1. SrKSb (space group P63/mmc, No. 194), Ca_{K}, 1 out of 16: rev-vdW-DF2 (remark: doubtful: it includes the strain energy of another functional's geometry) substitution energy 0.4 eV
2. Ga2Se2Te (space group I41md, No. 109), Sb_{Te}, 1 out of 6: LDA (remark: doubtful: it includes the strain energy of another functional's geometry) substitution energy 1.3 eV
3. In2CoZr6 (space group P-62m, No. 189), Ta_{Zr} (13-fold site), 1 out of 18: r2SCAN substitution energy 1.0 eV
4. Fr3Cu3As2 (space group R-3m), Sb substituting for As, 1 in 8: HSE06 substitution energy 0.2 eV
5. post-perovskite MgGeO3 (space group Cmcm, No. 63), Ag_{Mg}, 1 out of 6: PBEsol substitution energy 6.6 eV
6. ZnRh4Ge2 (space group P4/mmm, No. 123), Cd_{Zn}, 1 out of 4: BEEF-vdW (remark: doubtful: it includes the strain energy of another functional's geometry) substitution energy 1.5 eV
7. D024 TiPt3 (space group P63/mmc), Cd substituting for Pt (site 1 of 2), 1 in 24: MS0 (remark: doubtful: it includes the strain energy of another functional's geometry) substitution energy 1.5 eV
8. GeSiC3 (space group Cm, No. 8), B_{C} (site 6 of 6), 1 out of 18: HSE06 substitution energy -2.5 eV
9. In7Pd3 (space group Im-3m, No. 229), Mg_{Pd}, 1 out of 12: r2SCAN substitution energy 1.7 eV
10. K2NiF4-type ZrBa2O4, Si_{O} (next to 1 Zr), 1 out of 20: MACE-MPA-0+D3(BJ) (machine-learned potential) substitution energy 7.9 eV
11. D022 Al3Nb (space group I4/mmm, No. 139), Ta_{Al} (site 2 of 2), 1 out of 27: LDA (remark: doubtful: it includes the strain energy of another functional's geometry) substitution energy 2.1 eV
12. Sc4SiTe3 (space group P2/c, No. 13), Se_{Te} (site 1 of 3), 1 out of 12: LDA (remark: doubtful: it includes the strain energy of another functional's geometry) substitution energy -1.0 eV
13. Ir2MoMg (space group P4/mmm, No. 123), Ru_{Ir}, 1 out of 16: PET-OMat-S (machine-learned potential) substitution energy 0.8 eV
14. GaRh2YSi (space group P4/nmm, No. 129), Hf_{Y}, 1 out of 8: r2SCAN (remark: doubtful) substitution energy 1.0 eV
15. Al5Ni2Ti (space group P2/m, No. 10), Ga_{Al} (site 3 of 4), 1 out of 20: r2SCAN substitution energy 0.2 eV
16. CsCl-type CoSi, Mo_{Co}, 1 out of 16: r2SCAN+rVV10 substitution energy 0.5 eV
17. marcasite-type RuN2, Li_{Ru}, 1 out of 8: SevenNet-0 (machine-learned potential) substitution energy -1.7 eV
18. FeB4 (space group P63/mmc), O substituting for B (7-fold site), 1 in 32: PBEsol substitution energy 1.7 eV
19. ScPtGa (space group P31m), Ge substituting for Ga, 1 in 9: HSE06 substitution energy -0.1 eV
20. Th3P4-type Hf3N4, Sb_{Hf}, 1 out of 12: r2SCAN substitution energy 7.6 eV
21. L12 Ir3V, In_{V}, 1 out of 8: SCAN+rVV10 (remark: doubtful: it includes the strain energy of another functional's geometry) substitution energy 2.6 eV
22. ZnIr9V2 (space group P4/mmm, No. 123), Cr_{V}, 1 out of 8: PBEsol substitution energy 1.1 eV
23. TiS3 (space group P21/m, No. 11), Ir_{S} (site 2 of 3), 1 out of 24: mBEEF (remark: doubtful: it includes the strain energy of another functional's geometry) substitution energy 3.4 eV
24. Sr2CuO2ClBr (space group I4mm), La substituting for Sr (site 1 of 2), 1 in 10: PET-OMAD-S (machine-learned potential) substitution energy -0.1 eV
25. γ-Ti3O5 (space group C2/c, No. 15), F_{O} (site 1 of 3), 1 out of 20: PBEsol (remark: doubtful: this method may have relaxed the cell to another structure than the given one) substitution energy 0.6 eV
26. InCu4Ca (space group F-43m, No. 216), Zr_{Ca}, 1 out of 4: PBEsol substitution energy -0.3 eV
27. Ga8Te3Se4S (space group P1), As substituting for Se (site 3 of 4), 1 in 8: rVV10 (remark: doubtful) substitution energy 1.1 eV
28. CuYO3 (space group Pbcm, No. 57), S_{O} (next to 2 Cu), 1 out of 24: HSE06 substitution energy 2.2 eV
29. L12 Ni3Ge (space group Pm-3m), Co substituting for Ge, 1 in 8: r2SCAN substitution energy 1.5 eV
30. BeTe (space group R-3m), Se substituting for Te, 1 in 26: PET-OMat-S+D3(BJ) (machine-learned potential) substitution energy -0.8 eV
31. In2ZnSe4 (space group I41/amd, No. 141), Ag_{Zn}, 1 out of 4: HSE06 (remark: doubtful: it includes the strain energy of another functional's geometry) substitution energy 1.9 eV
32. Cd3ZnSe3Te (space group Pm), Hg substituting for Zn, 1 in 4: HSE06 substitution energy 1.0 eV